Simulation summary

Q: What does r²SCAN+rVV10 give for ferroelectric Pca21-phase HfO2 with uncompensated V_O (1.56% of O sites) ((001) film at -2% biaxial strain, Hf32O63 cell, single domain, axis 1 the long one and 3 along the polarization as counted from fluorite) (remark: not checked against measurements)?
A: The effective piezoelectric coefficient d33,f of a clamped film along the film normal is -2.25 pm/V.